[r2SCAN+rVV10] RbAu3SnSi2Te6 [P3]: E_form = -0.24 eV atom⁻¹
[DD-RSH-CAM with spin-orbit coupling] Sr₃PbS₄ [Pm3̄m]: calculated bandgap = 1.00 eV